Computed values

| Formula | Space group | Case | Functional | Remark | Result |
|---|---|---|---|---|---|
| V<sub>4</sub>GeSe<sub>8</sub> | No. 216 | Ga dopant on a Ge site (Ga<sub>Ge</sub>), substitution level 1/4 | PBEsol+DMFT | - | largest long-lived d-shell local moment in the paramagnetic state 1.525 Bohr magnetons; max. d-shell μ<sub>inst</sub> 2.277 Bohr magnetons |
| Cs<sub>2</sub>Ni<sub>3</sub>S<sub>4</sub> (cesium nickel sulfide) | No. 69 | neutral interstitial S (S<sub>i</sub>), pure-element reservoirs, 36-atom supercell | DFT-LDA | doubtful: it includes the strain energy of another functional's geometry | energy of formation -0.16 eV |
| Cr<sub>2</sub>PdTe<sub>6</sub> (chromium palladium telluride) | - | neutral vacancy on the Te sublattice (V<sub>Te</sub>) in a sheet, pure-element reservoirs, 36-atom supercell | HSE06 hybrid DFT | doubtful: it includes the strain energy of another functional's geometry | energy of formation 1.20 eV |
| ordered In<sub>0.8</sub>Ga<sub>0.2</sub>As | No. 160 | - | PET-OMAD-S (machine-learned potential) | - | lowest optical-branch frequency at the BZ center (negative for an imaginary mode) 30.80 cm-1 |
| Y<sub>4</sub>BiTe<sub>3</sub> (yttrium bismuth telluride) | No. 139 | neutral antisite Bi on the Te sublattice (Bi<sub>Te</sub>) (site 1 of 2), pure-element reservoirs, 40-atom supercell | HSE06 hybrid DFT | doubtful: it includes the strain energy of another functional's geometry | energy of formation 0.61 eV |
| Ca2SnO4 | Pbam | Re substituting for Sn, 1 in 4 | r2SCAN meta-GGA | - | total spin moment per cell 3 Bohr magnetons |
| PuBr3-type neodymium bromide | - | - | mTASK | doubtful: differences from other cells or methods may come from unequal k-meshes, smearings or other settings | electron effective mass 4.99 m_e |
| BaCaSnAs<sub>2</sub> (barium calcium tin arsenide) | No. 36 | - | MS2 | - | computed VBM–CBM gap 0.66 eV |
| MgAu6Zn5 | C2/m | neutral C interstitial, 24-atom cell, from the pure elements | r2SCAN meta-GGA | - | energy of formation 3.69 eV |
| TiMo3Ga2C2 | P3m1 | Nb substituting for Mo (site 2 of 3), 1 in 12 | HISS | doubtful: the cell isn't fully relaxed | average DOS within approximately ±0.4 eV of the Fermi level 0.331 states/eV per atom |
| Ga<sub>6</sub>NSbP<sub>2</sub>As<sub>2</sub> | No. 6 | - | DFT (PBEsol) | - | mean atomic volume 20.5 Å^3/atom |
| intermetallic Zr<sub>4</sub>Ag<sub>3</sub>(100) slab | No. 139 | 5.0 Å thick layer | r2SCAN meta-GGA | - | mean nearest-neighbour distance 2.933 Å; extent of the slab's atomic coordinates along the surface normal 3.525 Å; minimum interatomic distance 2.869 Å |
| Sc2AlN3 | C2/m | - | HSE06 hybrid DFT | - | mean Sc–neighbor distance (6 nearest neighbors) 2.207 Å |
| α-BaZrP2O8 | C2/m | Cl substituting for O (site 2 of 3), 1 in 32 | SevenNet-l3i5+D3(BJ) (machine-learned potential) | - | ΔE<sub>sub</sub> 2.52 eV |
| Ir<sub>6</sub>Zn<sub>5</sub>Ge (iridium zinc germanide) | No. 65 | (010) surface plane, 6.4 Å thick layer | HSEsol | doubtful: it includes the strain energy of another functional's geometry | surface formation energy 2.24 J/m² |
| intermetallic Ir<sub>2</sub>Ni | - | slab model of the (001) surface, approximately 12 Å thick, {110} in cubic notation, with copper replacing the outermost iridium | DFT-LDA | - | average DOS within approximately ±0.2 eV of the Fermi level 1.246 states/eV per atom |